Simulation summary

crystal & case & functional & remark & result \\
\hline
3-atom Ti cluster supported on α-cristobalite SiO$_2$(101) with a single-silanol density of 4.9 nm⁻² & lowest-energy 3D or upright configuration & r2SCAN+rVV10 & may include a change of the surface itself & min. d(Ti–Ti), intracluster 2.40 Å; nearest-neighbour distance to surface O 2.16 Å; Bader charge transfer from the cluster to the support (positive when the cluster loses electrons) 1.17 e; net Hirshfeld spin moment of the cluster 4.0 μ_B; adhesion energy relative to the free cluster frozen in its supported geometry (positive = bound) 2.40 eV \\
Ti_2 cluster on the clean α-Al$_2$O$_3$(0001) surface & lowest-energy 3D or upright configuration & r2SCAN+rVV10 & - & min. d(Ti–Ti), intracluster 2.07 Å; nearest-neighbour distance to surface O 2.10 Å; Bader charge transfer from the cluster to the support (positive when the cluster loses electrons) 0.78 e; net Hirshfeld spin moment of the cluster 1.9 μ_B; adhesion energy relative to the free cluster frozen in its supported geometry (positive = bound) 3.94 eV \\
Ti5 cluster adsorbed on clean GaN(10-10) & minimum-energy surface-parallel geometry & r2SCAN+rVV10 & the flat form isn't level & min. d(Ti–Ti), intracluster 2.62 Å; nearest-neighbour distance to surface N 1.83 Å; Bader charge transfer from the cluster to the support (positive when the cluster loses electrons) 3.61 e; net Hirshfeld spin moment of the cluster 1.8 μ_B; adhesion energy relative to the free cluster frozen in its supported geometry (positive = bound) 15.31 eV \\
a 3-atom Ti cluster on bare TaC(100) & lowest flat-lying form & r2SCAN+rVV10 & - & min. d(Ti–Ti), intracluster 2.65 Å; nearest-neighbour distance to surface C 1.98 Å; Bader charge transfer from the cluster to the support (positive when the cluster loses electrons) 1.90 e; net Hirshfeld spin moment of the cluster 3.4 μ_B; adhesion energy relative to the free cluster frozen in its supported geometry (positive = bound) 9.58 eV \\
adsorbed titanium cluster of 5 atoms on graphene & minimum-energy surface-parallel geometry & r2SCAN+rVV10 & - & min. d(Ti–Ti), intracluster 2.58 Å; nearest-neighbour distance to surface C 2.24 Å; Bader charge transfer from the cluster to the support (positive when the cluster loses electrons) 3.21 e; net Hirshfeld spin moment of the cluster 3.3 μ_B; adhesion energy relative to the free cluster frozen in its supported geometry (positive = bound) 5.80 eV \\
cluster of 4 Ti atoms on the clean (100) surface of distorted cubic TaN & minimum-energy surface-parallel geometry & GGA-PBEsol & a soft, vacancy-free slab, unlike the real crystal & min. d(Ti–Ti), intracluster 2.61 Å; nearest-neighbour distance to surface N 1.93 Å; Bader charge transfer from the cluster to the support (positive when the cluster loses electrons) 2.11 e; net Hirshfeld spin moment of the cluster 0.0 μ_B; adhesion energy relative to the free cluster frozen in its supported geometry (positive = bound) 12.91 eV \\
Ti_6 on bare β-Mo$_2$N-type tetragonal W$_2$N(001) & lowest-energy 3D or upright configuration & GGA-PBEsol & the surface is metastable, as it has a lower form & min. d(Ti–Ti), intracluster 2.37 Å; nearest-neighbour distance to surface N 1.92 Å; Bader charge transfer from the cluster to the support (positive when the cluster loses electrons) 3.64 e; net Hirshfeld spin moment of the cluster 0.0 μ_B; adhesion energy relative to the free cluster frozen in its supported geometry (positive = bound) 20.74 eV \\
Ti_4 cluster on the bare WC(0001) surface with W as the outermost layer & minimum-energy surface-parallel geometry & r2SCAN+rVV10 & - & min. d(Ti–Ti), intracluster 2.62 Å; nearest-neighbour distance to surface W 2.55 Å; Bader charge transfer from the cluster to the support (positive when the cluster loses electrons) 2.33 e; net Hirshfeld spin moment of the cluster 1.2 μ_B; adhesion energy relative to the free cluster frozen in its supported geometry (positive = bound) 13.61 eV \\